First-principles data

formula & symmetry & case & method & distance between the Ta-Ta neighbours that the load stretches most (at 0% tensile strain) [Å] & distance between the Ta-Ta neighbours that the load stretches most (at 1% tensile strain) [Å] & distance between the Ta-Ta neighbours that the load stretches most (at 2.5% tensile strain) [Å] & distance between the Ta-Ta neighbours that the load stretches most (at 5% tensile strain) [Å] & distance between the Ta-Ta neighbours that the load stretches most (at 7.5% tensile strain) [Å] & distance between the Ta-Ta neighbours that the load stretches most (at 10% tensile strain) [Å] \\
\hline
Ta & Im$\bar{3}$m, No. 229 & tensile axis ∥ [221], all other σ$_{ij}$ = 0 & r2SCAN & 2.860 & 2.885 & 2.923 & 2.985 & 3.047 & 3.110 \\